r2SCAN+rVV10 run on As₂La₃Se [Immm] finished: shortest La–As distance = 3.04 Å, shortest La–Se distance = 3.07 Å